Simulation summary

the reaction Ti(CH3)Cl3* + H* → Ti(CH3)Cl2* + HCl* on N/Ti-terminated TiN(100) was studied in rev-vdW-DF2 (remark: this method missed its lab check; freeing the products takes more than this barrier; the path's real top is probably higher; only an estimate, as no saddle converged; a reactant or product has no intact minimum), where its activation energy E_a (reference: reactants adsorbed separately) equals 2.09 eV.

Within PW6B95-D3(BJ)//ωB97X-D3(BJ) (ωB97X-V for some structures), the vapor-phase exchange reaction of MoF5 with SiH3N(CH3)2 yielding Mo(N(CH3)2)F4 and SiH3F (remark: not checked against measurements) is found to have an enthalpy of the doublet transition state relative to the separated reactants at 298 K of -65.5 kJ mol⁻¹.

the first transition state for Si-O bond cleavage by F⁻ in the SiO2 cluster model Si(OSiH3)F2-OSiH3 in water (no further explicit waters, etchant at 1 mol/L, associative path; at this point: Si-F forms) was studied in B3LYP-D4/C-PCM, where its d(Si–O) for the bond to the leaving group equals 1.596 angstrom, its imaginary frequency magnitude equals 87 1/cm, its d(Si–F) of the forming bond equals 2.900 angstrom and its ∠(forming bond, bond to LG) equals 76 degrees.

Within HSE06 (partly with r2SCAN force constants) + T-matrix and Boltzmann transport, a S atom occupying an O lattice site (SO) in sapphire (Al2O3) (q = +4, S relaxed into a vacancy–S_i-like complex, phonon–electron scattering omitted, n_def = 1 × 10^20 cm^-3) (remark: the same calculation in r2SCAN missed its lab check on dopants that give free carriers) is found to have an average phonon-defect relaxation rate 1/τ at 2 THz, mass mismatch only of 0.026 ns⁻¹, an average phonon-defect relaxation rate 1/τ at 3 THz, mass mismatch only of 0.14 ns⁻¹, an average phonon-defect relaxation rate 1/τ at 4 THz, mass mismatch only of 0.50 ns⁻¹, an average phonon-defect relaxation rate 1/τ at 6 THz, mass mismatch only of 3.9 ns⁻¹, an average phonon-defect relaxation rate 1/τ at 8 THz, mass mismatch only of 14 ns⁻¹ and an average phonon-defect relaxation rate 1/τ at 12 THz, mass mismatch only of 27 ns⁻¹.

Within r2SCAN-D4/SMD//B3LYP-D4, Sc–N bond scission in Sc(OH)2(H2O)-NHSc(OH)2(H2O), a molecular model of ScN, via acidic hydrolysis with H3O⁺ in water (hydrolysis in 1 M etchant with 3 extra explicit solvent waters) (remark: this method missed its lab check; includes the metal's uptake of water; the metal may hold too few waters; forms with a further bridge, which can be much lower, were left out) is found to have a G(reactant complex) − G(separated reactants) at 25 °C of -116.4 kJ mol⁻¹, a Gibbs energy of the transition state relative to the separated reactants (Sc-N breaks and 2 H transfers, 25 °C) of -68.3 kJ/mol and a product-complex free energy at 25 °C, referenced to the free reactants of -171.8 kJ mol⁻¹.

the reaction Ru(hfac)2(CO)2* → Ru(hfac)2(CO)* + CO* on Ru(0001) precovered with 15.7 Zn per nm² (1.59 nm² cell, hfac: hexafluoroacetylacetonate) was studied in rev-vdW-DF2, where its Ru-C bond length in the transition state (breaking bond) equals 2.62 angstrom, its magnitude of the imaginary vibrational wavenumber at the saddle point, slab kept rigid equals 150 1/cm, its Bader charge on the adsorbate in the transition state (net) equals -0.69 e and its zero-point energy correction to the forward activation energy equals -0.08 eV.

wurtzite-type AlN with magnesium substituted on 8.33% and hafnium on 8.33% of the cation sites ((0001) layer, -2% biaxial strain, one quasi-random Al40Mg4Hf4N48 structure, lowest polarization-inversion path found with no constraint on the path, 48 formula units) was studied in r2SCAN+rVV10 (remark: not checked against measurements), where its barrier height for polarization switching equals 94.0 meV per formula unit.

Within ωB97M-V//ωB97X-D3(BJ), gas-phase ligand exchange between SiF4 and BBr3 to form SiBrF3 and BBr2F (remark: not checked against measurements) is found to have a reaction enthalpy ΔH_r (298 K) of -9.0 kJ mol⁻¹, a reaction free energy ΔG at 100 °C and 1 bar of -17.4 kJ mol⁻¹, a reaction free energy ΔG at 200 °C and 1 bar of -19.7 kJ mol⁻¹, a reaction free energy ΔG at 300 °C and 1 bar of -22.0 kJ mol⁻¹ and a reaction free energy ΔG at 400 °C and 1 bar of -24.3 kJ mol⁻¹.

V_O near an interface of ZrO2/SiO2/Si(001) (0.1 Å deep in a-ZrO2, measured from interface 3, the 2nd SiO2/ZrO2 interface, coordinated by 1 Si and 2 Zr) was studied in TASK (remark: one site in one model; shallow levels aren't counted; a lower structure may be missing), where its most stable defect charge state with the Fermi energy at the top of the silicon valence band equals 2 e and its most stable charge state for a Fermi level at the Si conduction-band edge equals 0.00 e.

Within RPBE ΔSCF on r2SCAN+rVV10 geometries, a surface Cu atom (bonded to H and 9 Cu; level with the adsorbate-free surface's top heavy atom; one of 6 alike) beside the adsorbed product of the step SiH3* → SiH2* + H* (earlier: SiH4 dissociates at its bond to H) on bare Cu(111) (coverage 1.14 per nm²) (remark: its lab check passed, but had no case like this; the product may have lower forms) is found to have a BE(Cu 2p3/2) relative to the Fermi edge with single-line experimental calibration of 932.68 eV and a binding energy offset of the copper 2p3/2 photoemission peak from the substrate's own peak of -0.13 eV.

polar orthorhombic (Pca21) ZrO2 with Mg on 6.25% of the cation sites and Mo on 6.25% of the cation sites (stress-free, one quasi-random Zr28Mg2Mo2O64 cell) was studied in r2SCAN (remark: not checked against measurements), where its unit-cell edge length a equals 5.286 angstrom, its lattice constant b equals 5.048 angstrom and its cell length c equals 5.084 angstrom.

gaseous GeMeF3 (name: trifluoro(methyl)germane) was studied in binary-encounter-Bethe (BEB) theory on G0W0 levels//ωB97X-D3(BJ) (remark: not checked against measurements), where its electron-impact total ionization cross section (TICS) at 200 eV equals 7.72 Å², its electron-impact total ionization cross section (TICS) at 500 eV equals 4.93 Å² and its electron-impact total ionization cross section (TICS) at 1000 eV equals 3.09 Å².

Within ωB97M-V/C-PCM//B3LYP-D4, Si-Si bond cleavage in Si(OH)3-SiH2F (a cluster model of silicon) by HF2⁻ in aqueous solution (3 additional explicit water molecules, 1 M etchant, associative mechanism) (remark: this method missed its lab check) is found to have a ΔG‡ at 25 °C (maximum rise in G from the reactants or any prior minimum) of 53.6 kJ mol⁻¹ and a log10 of the per-bond transition state theory rate in s⁻¹ at 25 °C in 1 M etchant of 3.4.

One impact of a neutral 25 eV Ar atom on freestanding graphene (normal incidence, impact line 0.76 Å from one top C atom and 0.86 Å from another top C atom, slab at 0 K, at peak force on the projectile) was studied in r2SCAN molecular dynamics (remark: one trajectory, not a mean), where its instantaneous force on the projectile equals 23.6 eV/Å, its distance from the impinging particle to its closest carbon neighbor equals 1.71 angstrom, its projectile depth coordinate measured from the host's highest atom (positive into the solid) equals -1.15 angstrom and its projectile kinetic energy E_k equals 6.70 eV.

An O atom (neighbours Ga at 1.87 Å (which has 5 O), Ga at 1.90 Å (5 O), Ga at 2.09 Å (4 O), Ga at 2.11 Å (5 O); 2.28 Å from the defect) at an O vacancy holding one H (charge 0; as H on metal; the missing O was bonded to 3 Ga; nearest metals Ga at 1.6 Å, Ga at 1.8 Å, Ga at 2.3 Å, Ga at 3.3 Å and Ga at 3.7 Å) in amorphous Ga2O3 was studied in HSE06 on r2SCAN geometries (remark: a learned potential made the glass; this form is never the stable one in HSE06), where its integrated s spin density within the atom's PAW sphere equals 0.013 electrons and its α minus β p-electron population in the atom's PAW sphere equals 0.055 electrons.

The reaction CH3* + H* → CH4(g) (recombinative desorption) at two top atoms that face each other across a trough (In-CH3 and Sb-H) on otherwise adsorbate-free InSb(110) surface (A = 1.80 nm² per surface cell) was studied in transition-state theory on ωB97M-V//r2SCAN+rVV10 (remark: r2SCAN+rVV10 missed its lab check on barriers), where its log₁₀ of the first-order rate constant for barrier crossing at 300 °C, in s⁻¹ equals 1.6, its log₁₀ of the first-order rate constant for barrier crossing at 400 °C, in s⁻¹ equals 3.1 and its log₁₀ of the first-order rate constant for barrier crossing at 500 °C, in s⁻¹ equals 4.3.